{"formula": "Cd1 Pb1 Rb2", "sg": "Cmcm", "case": "Sb_Pb, 1-in-8 replacement", "xc": "r²SCAN+rVV10", "remark": "doubtful", "ΔE_sub [eV]": -0.76}